First-principles data

crystal	symmetry	theory	result
CsHSeO4	P21/c	GGA-PBEsol	average distance from Se to its 4 nearest neighbors 1.675 Å
MgCdZn2Se2S2	Cm	GGA-PBEsol	average distance from Se to its 4 nearest neighbors 2.497 Å; average distance from S to its 4 nearest neighbors 2.429 Å
Cd1 Hg3 S1 Se1 Te2	Cm	GGA-PBE	average distance from Se to its 4 nearest neighbors 2.737 Å; average distance from S to its 4 nearest neighbors 2.645 Å
HgZnSe2O8	Pm	GGA-PBEsol	average distance from Se to its 4 nearest neighbors 1.666 Å
Ta$_{3}$Se$_{4}$	C2/m	GGA-PBE	average distance from Se to its 4 nearest neighbors 2.655 Å
Cu$_{3}$TaSe$_{2}$S$_{2}$	Cmm2	GGA-PBEsol	average distance from Se to its 4 nearest neighbors 2.448 Å
Cs$_{4}$H$_{4}$Se$_{3}$SO$_{16}$	P1	GGA-PBEsol	average distance from Se to its 4 nearest neighbors 1.675 Å
In$_{3}$GaSe$_{3}$S$_{3}$	P1	GGA-PBE	average distance from Se to its 4 nearest neighbors 2.747 Å